{"compound": "NbPt4Pd2", "system": "(110) film, about 11 Å thick (on the ordered crystal's own axes)", "method": "HSE06 hybrid DFT", "work function [eV]": 5.06}
{"compound": "trigonal SnPtSe4", "space_group": "P-3m1, trigonal", "system": "V_Pt^{0}, supercell size: 48 atoms", "method": "HISS", "theoretical widest gap near the Fermi level [eV]": 0.425, "theoretical gap between filled and empty levels [eV]": 0.425}
{"compound": "Ba2Sr2S3O", "space_group": "I4/mmm", "method": "HSE06 hybrid DFT", "density [g/cm³]": 4.181, "mean distance to the nearest neighbour [Å]": 2.834, "lattice constant a [Å]": 6.145, "lattice constant c [Å]": 11.83, "mean distance from O to its 6 nearest neighbours [Å]": 2.912, "mean distance from S to its 6 nearest neighbours [Å]": 3.084}
{"compound": "(1 0 1) tetragonal Nb3B2 surface", "space_group": "P4/mbm, tetragonal", "system": "4.3 Å thick layer", "method": "DFT (PBEsol)", "density of states within about 0.2 eV of the Fermi level [states/eV per atom]": 0.677}
{"compound": "In7P5As2", "space_group": "I-4m2", "system": "Ge substituting for In (site 2 of 4), 1 in 14", "method": "PET-OMAD-S (machine-learned potential)", "substitution energy [eV]": 0.67}
{"compound": "SbS2", "system": "Se_S (next to 1 Sb) in a sheet, 1 of 20 replaced", "method": "BLYP+D3", "remark": "doubtful: the cells may differ in a second way, such as a distortion that only some of them made, so their differences needn't come from the stated change", "electron affinity [eV]": 2.88}
{"compound": "FeNb2O6", "space_group": "C2/m", "system": "(010) surface, 5.6 Å film", "method": "HSEsol", "magnetic moment [μB per atom]": 0.44}
{"compound": "monoclinic Na2Li2NpO5", "space_group": "Cm, monoclinic", "method": "PBEsol+U", "remark": "doubtful: it includes the strain energy of another functional's geometry", "energy of mixing from Na4NpO5 and Li4NpO5 in the I4/m structure [meV/atom]": 26.23}
{"compound": "monoclinic CsRbAgSb", "space_group": "P2_1/m, monoclinic", "system": "V_Ag^{0}, 32-atom simulation cell, with respect to the elemental phases", "method": "HSE06 hybrid DFT", "remark": "doubtful: it includes the strain energy of another functional's geometry", "formation energy [eV]": 1.33}
{"compound": "(11-20) rhombohedral ordered PbS0.5Te0.5 surface", "space_group": "R3m, rhombohedral", "system": "6.4 Å thick layer", "method": "DFT (PBEsol)", "electron affinity [eV]": 3.66}
{"compound": "(10-10) hexagonal Sr2Au3Al6 surface", "space_group": "P-62m, hexagonal", "system": "20.6 Å thick layer", "method": "HSE06 hybrid DFT", "density of states within about 0.2 eV of the Fermi level [states/eV per atom]": 0.359}
{"compound": "(1 1 0) orthorhombic Zr2Ni2In surface", "space_group": "Cmmm, orthorhombic", "system": "15.0 Å thick layer", "method": "r2SCAN+rVV10", "surface energy [J/m²]": 2.28}
{"compound": "WMo3Se2Te6", "space_group": "Cm", "method": "HISS+SOC", "theoretical widest gap near the Fermi level [eV]": 0.645, "theoretical gap between filled and empty levels [eV]": 0.645}
{"compound": "(0 1 0) orthorhombic NbPd2 surface", "space_group": "Immm, orthorhombic", "system": "11.7 Å thick layer", "method": "HSE06 hybrid DFT", "work function [eV]": 4.22}
{"compound": "Ga2AlAsSb2", "space_group": "P2", "system": "Sn substituting for Sb (site 3 of 3), 1 in 8", "method": "HSE06 hybrid DFT", "theoretical gap between filled and empty levels [eV]": 0.000}
{"compound": "Sc4BBrCl4", "space_group": "C2/m", "system": "(010) surface, 7.1 Å film", "method": "r2SCAN+SOC", "remark": "doubtful: it includes the strain energy of another functional's geometry", "surface energy [J/m²]": 0.99}